With r2SCAN+D3(BJ), we obtain for the CsTiO6I (11-20) surface [No. 149] (slab thickness = 10.4 Å) a calculated smallest direct gap of 2.608 eV.
With HSE12s, we obtain for the SrZn2InGa (100) surface [No. 107] (slab thickness = 8.8 Å) a calculated band gap of 0.00 eV.
With r2SCAN, we obtain for substitutional As on the S site (next to 3 Mo) in TaMoSSe3 [No. 156] (1 out of 6) a density of states within about 0.4 eV of the Fermi level of 0.440 states/eV per atom.
With HSE06, we obtain for Au8CuGe2 [No. 12] a calculated band gap of 0.00 eV.
Calculations on a two-dimensional structure of Bi3InSb2Te9 [No. 8] (1-layer) with rVV10 (remark: doubtful) yield a mean electron effective mass of 0.17 electron masses.
Calculations on the KOsF6 (11-20) surface [No. 148] (slab thickness = 7.5 Å) with vdW-DF-C09 yield a surface energy of 0.25 J/m².
Calculations on substitutional Ni on the Ti site in MgTi2O4 [No. 227] (doped with 25% nickel) with r2SCAN yield a largest spin moment on one atom of 1.670 μB.
Calculations on the Sr2AgBi (110) surface [No. 225] (slab thickness = 5.6 Å) with optB86b-vdW (remark: doubtful: it includes the strain energy of another functional's geometry) yield a surface energy of 0.64 J/m².
With optB86b-vdW, we obtain for substitutional Ru on the Nb site in monoclinic AlNbO4 (1 out of 6) a calculated gap between filled and empty levels of 0.546 eV.
With r2SCAN, we obtain for the La2RuZn4 (100) surface [No. 129] (slab thickness = 10.6 Å) a calculated band gap of 0.00 eV.
With MACE-MPA-0 (machine-learned potential), we obtain for Bi3Sb3Te8 [C2/m] a shear modulus (Hill average) of 17.35 GPa, a Young's modulus (Hill average) of 44.03 GPa, a highest zone-centre vibration of the computed cell of 132.3 cm⁻¹, an energy of mixing from Bi3Te4 and Sb3Te4 in the Cmmm structure of -3.596 meV/atom, a Poisson's ratio (Hill average) of 0.269 and a longitudinal speed of sound in a polycrystal of 2.849 km/s.
Calculations on Zn substituting for In in chalcopyrite AgInS2 [I-42d] (1 in 8) with r2SCAN+rVV10 yield a substitution energy of 0.74 eV.
Calculations on ordered Cs2Te0.5Se2.5 [No. 8] with r2SCAN yield a formation energy of -1.01 eV per atom.
Calculations on Ga substituting for Zn in stannite CuZn2InS4 [I-42m] (1 in 8) with MS-PBEl yield a calculated widest gap near the Fermi level of 0.850 eV and a calculated gap between filled and empty levels of 0.000 eV.
With HSE06, we obtain for CsMnInCl6 [P312] a net magnetic moment of 0.56 μB per atom.
Calculations on AuAgSn2 [No. 11] with BEEF-vdW (remark: doubtful: it includes the strain energy of another functional's geometry) yield a formation energy of 0.01 eV per atom.
Calculations on Sc2SeS [R3m] with HSE06 yield a density of states within about 0.2 eV of the Fermi level of 0.136 states/eV per atom.
With r2SCAN, we obtain for SrLaAgZn [No. 6] a volume of 29.6 Å³ per atom.
With r2SCAN+D3(BJ)-ATM, we obtain for substitutional W on the Al site in zinc-blende AlP (1 out of 27) (remark: doubtful: the moment doesn't fit the electron count, so bands are partly filled on this k-mesh) a calculated widest gap near the Fermi level of 0.744 eV and a calculated gap between filled and empty levels of 0.000 eV. Measurements on undoped AlP (sphalerite, F-43m) find a band gap of 2.5 eV (298 K).
Calculations on the Sc5Pd4Al (110) surface [No. 123] (slab thickness = 7.0 Å) with MACE-MPA-0 (machine-learned potential) yield a surface energy of 1.13 J/m².
Calculations on Pb4Sn3S6Se [No. 8] with optB88-vdW yield a calculated widest gap near the Fermi level of 0.715 eV and a calculated gap between filled and empty levels of 0.715 eV.
Calculations on Rh5Co7 [No. 156] with PET-OMat-S (machine-learned potential) yield a formation energy of 0.05 eV per atom.
With r2SCAN, we obtain for substitutional Sn on the Al site in BaZn3Al4 [No. 123] (1 out of 16) a lattice constant a of 4.406 Å, a lattice constant c of 8.451 Å, a mean distance from the doped site to its 9 nearest neighbours of 2.951 Å and a change in volume per atom of 1.486 %.
With PBEsol+D3, we obtain for the (100) surface of InAl2AsSb2 [Imm2] (10.8 Å film) (remark: doubtful: it includes the strain energy of another functional's geometry) a surface energy of 0.77 J/m².
With HSE06, we obtain for the (100) surface of Y3Sc2InN6 [C2/m] (10.0 Å film) an ionization potential of 3.59 eV.
With WC, we obtain for the RbBS3 (001) surface [No. 14] (slab thickness = 11.2 Å) a calculated band gap of 2.08 eV.
With r2SCAN, we obtain for a neutral Te-site vacancy (site 4 of 6) in MgCd2Zn3Te6 [No. 25] (24-site supercell, all Δμ = 0 relative to the elemental phases) a formation energy of 3.35 eV.
Calculations on substitutional Ta on the Nb site (15-fold site) in Nb4Cu3 [No. 65] (1 out of 16) with r2SCAN+D3(BJ)-ATM+SOC yield a density of states within about 0.4 eV of the Fermi level of 0.842 states/eV per atom.
Calculations on a slab model of the (010) surface of Mg2ZnSi (around 8 Å in thickness, indices relative to the ordered structure's axes, outermost Mg exchanged for Cd) with HSE06 yield a density of states within about 0.2 eV of the Fermi level of 0.349 states/eV per atom.
With LDA, we obtain for the U2Co2Al (100) surface [No. 127] (slab thickness = 7.0 Å) (remark: doubtful: it includes the strain energy of another functional's geometry) a surface energy of 2.50 J/m².
With LDA, we obtain for the (110) surface of Y5NiSe4 [I4/m] (12.6 Å film) (remark: doubtful: it includes the strain energy of another functional's geometry) a surface energy of 0.91 J/m².
With PET-OMat-S (machine-learned potential), we obtain for Sc2TeSe [P-6m2] (remark: without LO-TO splitting) a highest zone-center phonon frequency of 237 cm⁻¹.